First-principles data

Q: What does r²SCAN give for the monoclinic CoGa (001) surface (P21)?
A: The WF is 4.5 eV.

Q: What does r²SCAN give for the monoclinic Ni5Ru2 (221) surface (C2/c)?
A: The WF is 4.9 eV.

Q: What does r²SCAN give for the Heusler Co2MnSb (311) surface (Fm-3m)?
A: The WF is 4.2 eV.

Task: estimate the GGA-PBEsol result for the orthorhombic Hf3GaO (010) surface (Cmcm).
Answer: WF 3.7 eV

Task: estimate the r²SCAN result for the (110) surface of Ni3PtAl4 (P4/mmm) (no spin).
Answer: WF 4.9 eV

Task: estimate the r²SCAN result for the monoclinic La5B2N6 (310) surface (C2/m).
Answer: WF 2.1 eV

Task: estimate the r²SCAN result for the tetragonal Nb5Si4 (101) surface (P41212).
Answer: WF 4.7 eV

Task: estimate the r²SCAN result for the orthorhombic TmNiSi2 (110) surface (Cmcm) (non-spin-polarized).
Answer: WF 3.4 eV

Task: estimate the r²SCAN result for the tetragonal Ca2SnGe2 (110) surface (P4/mbm).
Answer: WF 3.6 eV

Q: What does r²SCAN give for the (10-12) surface of GdCdSn (P63/mmc)?
A: The WF is 3.9 eV.

Q: What does r²SCAN give for the (10-11) surface of La2Mg2Al15 (R-3m)?
A: The WF is 3.8 eV.

Task: estimate the r²SCAN result for the β-Eu2SiO4 (001) surface.
Answer: WF 2.7 eV

Task: estimate the r2SCAN+rVV10 result for the orthorhombic NaAuIn2 (041) surface (Cmcm).
Answer: WF 3.7 eV

Task: estimate the r2SCAN+rVV10 result for the (170) surface of YCu2Sb2 (Cmcm).
Answer: WF 4.3 eV

Task: estimate the r2SCAN+rVV10 result for the (103) surface of TaRu2 (I4/mmm).
Answer: WF 4.8 eV

Task: estimate the r2SCAN+rVV10 result for the (010) surface of Pd2RhTe2 (Ibam).
Answer: WF 4.5 eV

Q: What does r²SCAN give for the hexagonal Sc3IrAl3Si2 (10-10) surface (P-62m)?
A: The WF is 3.5 eV.

Task: estimate the r²SCAN result for the tetragonal Rh8Ir (301) surface (I4/mmm).
Answer: WF 5.2 eV

Task: estimate the r²SCAN result for the orthorhombic Sc2Si3 (010) surface (Fdd2).
Answer: WF 3.6 eV

Q: What does r2SCAN+rVV10 give for the monoclinic Hf2CuGa3 (010) surface (Cm)?
A: The WF is 4.5 eV.

Q: What does r2SCAN+rVV10 give for the orthorhombic NdSb2 (100) surface (Cmce)?
A: The WF is 4.3 eV.

Q: What does r²SCAN give for the (011) surface of Sc2BiTe (Pbcm)?
A: The WF is 3.5 eV.

Q: What does r²SCAN give for the orthorhombic V5B6 (101) surface (Cmmm)?
A: The WF is 4.7 eV.

Q: What does r²SCAN give for the monoclinic Pd8Ge2Si (11-2) surface (C2/m)?
A: The WF is 4.8 eV.

Q: What does r²SCAN give for the (100) surface of MoNi3 (Pmmn) (no spin)?
A: The WF is 5.1 eV.

Q: What does r²SCAN give for the (114) surface of Pd5InAl2 (I4/mmm)?
A: The WF is 4.7 eV.

Task: estimate the r²SCAN result for the (101) surface of Hf4Se (I-42d).
Answer: WF 3.7 eV

Task: estimate the r²SCAN result for the (111) surface of Hg4In3 (P-1).
Answer: WF 4.0 eV

Q: What does r²SCAN give for the orthorhombic ordered FeGa0.25Al0.75 (112) surface (Pmmm)?
A: The WF is 4.7 eV.

Q: What does r²SCAN give for the orthorhombic FeCoSi (001) surface (Pnma)?
A: The WF is 4.8 eV.

Task: estimate the r²SCAN result for the tetragonal Ba2MnZn2As2O2 (105) surface (I4/mmm).
Answer: WF 2.5 eV

Task: estimate the r²SCAN result for the tetragonal ZrMn4Si2 (100) surface (P42/mnm).
Answer: WF 3.9 eV